We ran r2SCAN meta-GGA on an In atom (bonded to 5 O; to 6 O without the defect; 1.89 Å from the defect) at an O vacancy (charge 0; the missing O was bonded to 2 In and 1 Zn; nearest metals Zn at 1.6 Å, In at 1.9 Å, In at 1.9 Å, Ga at 3.3 Å and Zn at 3.6 Å) in a-InGaZnO₄ (cooling rate 3 K/ps) (remark: not checked against measurements; a learned potential made the glass; with the core hole its sign may differ) and found that its In 1s binding energy shift in the initial-state approximation, relative to the In mean in the pristine film is 0.40 eV and its initial-state In 1s core-level binding energy shift relative to the same atom in the defect-free structure is 0.59 eV.